- bixbyite diindium trioxide in Ia-3, point defect Ca_In, charge +1, spin 1, on the In site with 6 O at a mean 2.18 Å, about Ci symmetry, nucleus: In with 6 O at 2.14 to 2.20 Å, 2.15 Å from the atom with the most spin, mean of 2 alike: PBEsol on HSE06 geometries (remark: a lower, rearranged state exists) ¹¹⁵In nuclear quadrupole coupling constant -83.0 MHz, atomic spin population (Voronoi partitioning) -0.006 electrons
- monoclinic indium gallium zinc oxide in P2/m, point defect V_In, Ga and Zn ordered in rows, charge 0, spin 1/2, on the In site with 6 O at a mean 2.19 Å, about C1 symmetry, nucleus: In with 6 O at 2.08 to 2.41 Å, 2.41 Å from the atom with the most spin: PBEsol on HSE06 geometries (remark: the state is in doubt) ¹¹⁵In nuclear quadrupole coupling constant 210 MHz, atomic spin population (Voronoi partitioning) -0.001 electrons